DFT results

Crystal, Symmetry, Case, Method, Result
Zn₃In₂Te₆, "C2, no. 5", temperature: 300, DFT (r2SCAN), "highest principal lattice thermal conductivity (LTC) at 300 K from an r2SCAN phonon BTE calculation 4.04 W m-1 K-1; isotropic average of the lattice thermal conductivity tensor at 300 K without isotopic disorder (phonon Boltzmann equation, r2SCAN meta-GGA) 3.91 W m-1 K-1; four-phonon (4ph) share of scattering among the phonons responsible for heat transport at 300 K from the Peierls–Boltzmann equation in r2SCAN 10.6 %; phonon mean free path at 50% cumulative lattice thermal conductivity at 300 K (BTE, r2SCAN) 96.0 nm; phononic thermal conductivity κph parallel to the crystallographic a axis at 300 K from the BTE at the r2SCAN level 3.94 W m-1 K-1; BTE-calculated b-direction phonon thermal conductivity κph at 300 K in r2SCAN 3.75 W m-1 K-1"
C15 HfW₂, -, -, DFT (r2SCAN), width of the photon-energy interval showing hyperbolic behaviour 0.00 eV; CIELAB chroma 3; lightness L* 81; color coordinate a* 1; b* -3; smallest principal plasma frequency ħω_p 4.62 eV
Sc₃P₂Te, "P6₃/mmc, no. 194", -, DFT (r2SCAN), imaginary part of the interband dielectric function averaged over 800–2500 nm 11.6; average 700–1350 nm optical absorption per particle volume for a small spherical nanoparticle in water 7.3 μm² per μm³; average 400–700 nm optical absorption per particle volume for a small spherical nanoparticle in water 11.9 μm² per μm³
Ra₃Cr₂S₆, "R3̄c, no. 167", -, DFT (r2SCAN), ρ_calc 5.84 g/cm³; E_hull (compound itself excluded from the hull) 21 meV/atom; energy of cohesion 4.36 eV/atom
Th₂CN, "R3̄m, no. 166", -, "phonons alone in r2SCAN, at 300 K", r2SCAN electron mean free path at 300 K 6.2 nm
Sr₂CaO₃, "Fddd, no. 70", -, DFT (r2SCAN), "phononic thermal conductivity κph parallel to the crystallographic a axis at 300 K from the BTE at the r2SCAN level 6.31 W m-1 K-1; BTE-calculated b-direction phonon thermal conductivity κph at 300 K in r2SCAN 6.66 W m-1 K-1; lattice thermal conductivity along [001] at 300 K obtained by solving the BTE with r2SCAN force constants 5.69 W m-1 K-1; phonon mean free path at 50% cumulative lattice thermal conductivity at 300 K (BTE, r2SCAN) 79.6 nm; isotropic average of the lattice thermal conductivity tensor at 300 K without isotopic disorder (phonon Boltzmann equation, r2SCAN meta-GGA) 6.23 W m-1 K-1; four-phonon (4ph) share of scattering among the phonons responsible for heat transport at 300 K from the Peierls–Boltzmann equation in r2SCAN 6.2 %"
Y₆CN₂(101̄) slab, "C2/m, no. 12", -, DFT (r2SCAN), surface formation energy 1.24 J m⁻²
MgBeSn₂P₄, "I4̄, no. 82", -, DFT (r2SCAN), ρ_calc 3.67 g/cm³; E_hull (compound itself excluded from the hull) 30 meV/atom; energy of cohesion 3.52 eV/atom
Ti₃WC₄, "I4/mmm, no. 139", -, DFT (r2SCAN), magnetization M 0.00 μB per atom
Co2B, I4/mcm, (111) surface, DFT (r2SCAN), surface formation energy 2.87 J m⁻²
Ru₂Si(001) slab, "Pnma, no. 62", -, r2SCAN+rVV10, work function 4.71 eV
Ca₂Au₃In₅(100) slab, "Cmc2₁, no. 36", -, r2SCAN+rVV10, surface formation energy 1.01 J m⁻²